Crystal & Case & Functional & Remark & Result \\
\hline
clean Cu(111) & C atom (in C6H15InN; bonded to 2 H, N and C) of reacted (3-dimethylaminopropyl)dimethylindium (split into C6H15InN (on Cu) and CH3 (on Cu)), θ = 1.14 nm⁻² & RPBE ΔSCF on r2SCAN+rVV10 geometries & not checked against measurements; other products may be lower & core-level C 1s binding-energy shift (relative to C bonded to 2 H, N and C in gaseous InMe2(dmp), after adding the adsorbate-free surface's work function) -1.01 eV \\
amorphous SiO2 surface bearing 4.1 OH groups per nm² & reaction O-H* + InCp → O-In* + CpH (InCp = (cyclopentadienyl)indium), 1.45 nm² surface unit cell, gas-phase pressure of 10 Pa & transition-state theory on r2SCAN+rVV10 & this method missed its lab check on sticking probabilities; one patch of a glass that a learned potential made; the slab has a lower form & log10 of the back-reaction rate constant in s⁻¹ at 250 °C 7.8; log10 of the fraction of impinging molecules that react at 250 °C -2.8 \\
atomic F adsorbed on Ni/Si-terminated NiSi(010) (axes b < a < c) & - & optB88-vdW//rev-vdW-DF2 & the same calculation in rev-vdW-DF2 missed its lab check on binding energies & harmonic free energy of adsorption at 10 Pa and 200 °C -4.42 eV; harmonic free energy of adsorption at 10 Pa and 300 °C -4.21 eV; harmonic free energy of adsorption at 10 Pa and 400 °C -4.00 eV \\
monoclinic HfO2 & Ag_Hf & r2SCAN with HSE06 band edges & less sure for a partly filled d or f shell; the host's gap may be too narrow & trap level Et − Ev (+/0) 0.87 eV; trap depth Ec − Et (+/0) 4.82 eV; trap level Et − Ev (0/−) 1.12 eV; trap depth Ec − Et (0/−) 4.57 eV; trap level Et − Ev (−/2−) 2.21 eV; trap depth Ec − Et (−/2−) 3.47 eV \\
NH2/NH-terminated amorphous Si3N4 (4.3 NH2/nm², 4.3 NH/nm²) & reaction Mo(C6H6)2 → Mo(C6H6)* + C6H6 at a full inhibitor layer of acetic acid (bound by AcOH + NH2* → C2H3O2* + NH3; 4.3 per nm²), cell footprint 1.16 nm² & rev-vdW-DF2//r2SCAN+rVV10 & not checked against measurements; a structure isn't fully relaxed; its edge-sharing tetrahedra may be unusually reactive; one patch of a glass that a learned potential made; the slab has a lower form & reaction energy from the separated reactants to the separated products 1.33 eV \\
monoclinic HfO2(001) on amorphous SiO2 & Hf atom (bonded to 6 O at 2.04 to 2.29 Å; 2.2 Å from the defect's centre; 1.4 Å into the monoclinic HfO2 from the interface) at an O vacancy (charge +1; spin moment 1 μB; 1.5 Å into the monoclinic HfO2 from the interface) in a stack & PBEsol ΔSCF on HSE06 geometries & atoms' shifts narrowly missed their lab check; one small model of the interface; the mean of any spin-split line; the frozen core made Hf's shifts 21% too large in test molecules & Hf 4f binding energy shift with respect to the same atom without the defect 0.14 eV \\
gas-phase dissociation SeH(OiPr)⁺ → Se(OiPr) + H⁺ & - & ωB97M-V//ωB97X-D3(BJ) & not checked against measurements; the ion is at best metastable & reaction energy for dissociation at 0 K 7.95 eV \\
clean W(110) & HfCl4 adsorbed on a full inhibitor layer of 1-hexene (bound by BuCHCH2 → C6H11* + ½ H2; 3.4 per nm²), cell footprint 1.48 nm² & rev-vdW-DF2//r2SCAN+rVV10 & not checked against measurements & E_ads of the molecule (negative = bound) -0.45 eV \\
polar Pca2₁ ZrO2 with cation-site Ta and anion-site N fractions of 3.12% and 1.56% respectively & zero stress, single Zr31TaO63N SQS cell, homogeneous polarization switching with polar and spacer layers interchanged & r2SCAN+rVV10 & - & average relative displacement of anions and cations on polarization reversal 0.574 Å; average dynamical charge per anion along the switching path -1.98 e \\
Cl + Rh system (two neutral atoms in free space) & energies in the center-of-mass system, classical scattering by the repulsive branch of the lowest state identified & scalar-relativistic CCSD(T) & not checked against measurements & σMT(E = 100 eV) 3.70 Å²; σMT(E = 300 eV) 2.35 Å²; σMT(E = 1000 eV) 1.25 Å²; σMT(E = 3000 eV) 0.609 Å² \\
P + Nb system (two neutral atoms in free space) & lowest-energy state found, with respect to the isolated atoms & scalar-relativistic PBE0 & not checked against measurements & pair potential V(r) at r = 1.8 Å -1.518 eV; pair potential V(r) at r = 2 Å -3.428 eV \\
cyclo[CCCH2CHCHCCHCH]* → cyclo[CCCHCHCCHCHCH]* + H* on Rh(111) & - & harmonic transition-state theory on optB88-vdW//rev-vdW-DF2 & the same calculation in rev-vdW-DF2 missed its lab check on barriers & log10 of the forward rate constant in s⁻¹ at 200 °C 6.1; log10 of the forward rate constant in s⁻¹ at 300 °C 7.4; log10 of the forward rate constant in s⁻¹ at 400 °C 8.3; log10 of the reverse rate constant in s⁻¹ at 300 °C, per site at unit coverages 3.7 \\